## film of bct Pa(110) on low-temperature CrI₃(0001)
r2SCAN+rVV10 results
remark: this method failed a lab check: work of separation
work of separation (WoS): 1.14 J m⁻²

## film of rhombohedral AgScO₂(011̄2) on cubic BeSe(100)
r2SCAN+rVV10 results
work of separation (WoS): 1.07 J m⁻²
shortest interatomic distance across the interface: 1.54 Å
potential step due to the interface dipole: -1.14 eV

## monolayer WSi2N4 on Zn(10-10)
r2SCAN+rVV10 with HSE06 band edges results
remark: this method failed a lab check: a barrier's change between two contacts, against spectra
electron Schottky barrier: 1.157 eV
hole Schottky barrier: 1.537 eV

## film of trigonal ZrTe₂(0001) on rhombohedral RbTmO₂(0001)
r2SCAN+rVV10 results
remark: this method failed a lab check: work of separation
work of separation (WoS): 0.44 J m⁻²

## Ni₂In₃–H-terminated diamond(110) interface
r2SCAN with HSE06 band edges results
remark: this method failed its lab check
electron Schottky barrier: 4.91 eV
hole Schottky barrier: 0.39 eV

## HfSi–Si(001) interface, with segregated Mg
r2SCAN with HSE06 band edges results
remark: this method failed its lab check
electron Schottky barrier: 0.42 eV
hole Schottky barrier: 0.70 eV

## crystalline V₃Ru–a-Al₂O₃ interface, with 2 O/nm² at the interface
r²SCAN results
remark: a learned potential made the glass
Φm of the separated electrode: 4.692 eV
work of adhesion Wad for rigid separation: 2.454 J m⁻²

## tetragonal Si₃Ge(112) [diamond structure (110)] grown on cubic CuBr(110)
HSE06 results
remark: this method missed its lab check
Ev(Si₃Ge) - Ev(CuBr): 0.44 eV
Ec(Si₃Ge) - Ec(CuBr): -0.90 eV

## a-SiO₂/largely crystalline HfO₂ with a dipole layer of mixed oxide, 50% Ca plus 50% U
r2SCAN with HSE06's opening results
remark: a learned potential made the glass
calculated VBM-to-CBM gap of the slab: 2.703 eV

## Fm-3m ScSe(100) on Im-3m Mo(111)
r2SCAN+rVV10 results
work of separation (WoS): 2.37 J m⁻²
shortest interatomic distance across the interface: 2.54 Å
junction contact potential: -0.75 eV

## YGa₆–SiGe(110) interface
r²SCAN results
specific interface energy γi: 0.30 J m⁻²

## La₅Si₃–Si(111) interface, with segregated Ga
r²SCAN results
specific interface energy γi: -0.15 J m⁻²

## cubic KZnF₃(100) grown on tetragonal AgIn₅Se₈(001)
r2SCAN+rVV10 with HSE06 band edges results
Ev(KZnF₃) - Ev(AgIn₅Se₈): -1.67 eV
Ec(KZnF₃) - Ec(AgIn₅Se₈): 3.52 eV

## Ir₂P–CdTe(110) interface
r2SCAN with HSE06 band edges results
remark: this method failed its lab check
electron Schottky barrier: 0.34 eV
hole Schottky barrier: 0.90 eV

## 1L-GeS/1L-SnSb₂Te₄
HSE06 with r2SCAN's spin-orbit shift results
calculated Eg(SnSb₂Te₄): 0.585 eV
calculated Eg(GeS): 2.380 eV

## PbI₂ monolayer on an Au(111) electrode
r2SCAN+rVV10 with HSE06 band edges results
remark: this method failed a lab check: a barrier's change between two contacts, against spectra
hole Schottky barrier: 2.321 eV

## C2/c Ta2O5(100) on Cmce BaSiN2(010)
r2SCAN+rVV10 results
work of separation (WoS): 0.64 J m⁻²
shortest interatomic distance across the interface: 2.97 Å
potential step due to the interface dipole: 2.26 eV

## film of hexagonal Zr(0001) on zircon-type NbBO₄(100)
r2SCAN+rVV10 results
remark: this method failed a lab check: work of separation
work of separation (WoS): 3.61 J m⁻²

## orthorhombic CaZrO₃(001) grown on tetragonal CuInSe₂(110)
r2SCAN+rVV10 with HSE06 band edges results
Ev(CaZrO₃) - Ev(CuInSe₂): -2.57 eV
Ec(CaZrO₃) - Ec(CuInSe₂): 2.32 eV

## rhombohedral YOF(0001) grown on orthorhombic GeSe(100)
r2SCAN+rVV10 with HSE06 band edges results
Ev(YOF) - Ev(GeSe): -2.43 eV
Ec(YOF) - Ec(GeSe): 2.89 eV

## cubic CuCl(110) grown on tetragonal MgF₂(110)
r2SCAN+rVV10 with HSE06 band edges results
Ev(CuCl) - Ev(MgF₂): 5.41 eV
Ec(CuCl) - Ec(MgF₂): -1.86 eV

## a-Al₀.₇Y₀.₃O₁.₅/MoTe₂ monolayer gate stack
r2SCAN with hybrid band edges results
remark: a learned potential made the glass; this method failed its lab check
conduction band offset (Al₀.₇Y₀.₃O₁.₅ relative to MoTe₂): 2.07 eV
valence band offset (hole barrier): 3.133 eV

## film of hexagonal Hf₃Al₃C₅(0001) on hexagonal SrIn₂P₂(0001)
r2SCAN+rVV10 results
remark: this method failed a lab check: work of separation
work of separation (WoS): 2.06 J m⁻²

## 1L-HfSe₃/1L-GaSe
r2SCAN+rVV10 with HSE06 band edges results
remark: this method failed a lab check: barrier for holes
Ev(GaSe) - Ev(HfSe₃): -0.636 eV